| Compound | Method | Remark | Bond dissociation energy at 0 K [eV] |
|---|---|---|---|
| reaction GeH₃(NCO)(g) → GeH₃(g) + NCO(g) | PBE0-D3(BJ)//ωB97X-D3(BJ) | not checked against measurements | 4.11 |